Simulation summary

Calculations on the Ag_Ru defect (next to 11 Cu and 1 Ru) in Cu8Ru3 (No. 12) (1 out of 9) with HSE06 yield a DOS near EF (about ±0.4 eV) of 0.566 states/eV per atom. With r2SCAN+D3(BJ), we obtain for the Sb_Se defect (next to 1 Mo and 2 Nb) in Mo3NbS6Se2 (No. 6) (1 out of 4) a lattice parameter a of 5.618 angstrom, a lattice constant b of 3.194 angstrom, a lattice parameter c of 12.78 angstrom, an average distance from the impurity site to the 3 nearest atoms of 2.875 angstrom and a relative change in mean atomic volume of 1.404 %. Calculations on a (110)-oriented surface of Ga3PdSc4 (No. 123) (d_slab = 11.7 Å) with HSE12 yield a DOS near EF (about ±0.2 eV) of 0.392 states/eV per atom. With r2SCAN, we obtain for RuTa2N3 (No. 189) a lattice parameter a of 5.149 angstrom, a lattice parameter c of 2.881 angstrom, a ρ of 12.67 g/cm3, an average nearest-neighbor distance of 2.067 angstrom and a shortest interatomic contact of 2.030 angstrom.